r2SCAN gives an O atom (bonded to 3 Ga; 3.68 Å from the defect) at an O vacancy (charge +2; the missing O was bonded to 3 Ga; nearest metals Ga at 2.0 Å, Ga at 2.2 Å, Ga at 2.3 Å, Ga at 3.2 Å and In at 3.5 Å) in amorphous In-Ga oxide (In:Ga = 1:1) (remark: such values missed their lab check; a learned potential made the glass) a nuclear quadrupole coupling constant C_Q of ¹⁷O of 5.12 MHz and a quadrupole asymmetry parameter η of 0.68.